{"formula": "BaSe2S", "sg": "No. 4", "case": "temperature: 300, bands: hse06, carriers: holes, doping: 19", "xc": "derived from HSE06 and from r2SCAN's bands fitted to HSE06's (with spin-orbit coupling)", "calculated Eg (with SOC) [eV]": 2.04}
{"formula": "Ag2HgSiSeS3", "sg": "No. 8", "case": "temperature: 300, carriers: electrons, doping: 19", "xc": "r2SCAN's bands with HSE06's correction to the gap (with spin-orbit coupling)", "calculated Eg (with SOC) [eV]": 1.34}